CN|Ge1Si1Ge2Si1|CN at −3% strain with 8.3×10¹² electrons per cm² / LDA (rigid bands) / Stark shift of Eg -62 meV / CET 1.88 nm
monoclinic CuAgO₂ [C2/m] / r2SCAN / heat of formation -0.48 eV/atom
Y3PbC [Pm-3m], (110) surface / r2SCAN+rVV10 / vacuum work function 2.79 eV
tetragonal RhNi₃Cs₂As₄(001) surface [P4̄m2], treated as non-magnetic / PBE / surface energy σ 0.25 J/m2